laitakarite (Bi4Se2S) by r2SCAN+D4 -> formation energy per atom -0.31 eV atom⁻¹
Y8Sc18AlN27 (P3m1), (11-20) surface by r2SCAN -> surface energy 2.50 J m-2
PdIn3 (Cmcm), (170) surface by r2SCAN -> surface energy 0.65 J m-2
Ba3Sn2 (P4_32_12) by HSE06 -> calculated smallest valence-to-conduction band separation at the same k-point 0.94 eV